Computed values

a free-standing (100) film of 8 cation layers cut from tetragonal (P42/nmc) HfO2 (indexed on a 3.6 × 3.6 × 5.2 Å cell, with 2 × (O replaced by 2 F) on each face per 37 Å² cell) was studied in r²SCAN+rVV10 (remark: the same calculation in HSE06 missed its lab check; it may have no barrier to the lower form; only metastable; the k-mesh can miss a band edge), where its ionization energy from the bulk VBM averaged over both surfaces equals 9.97 eV.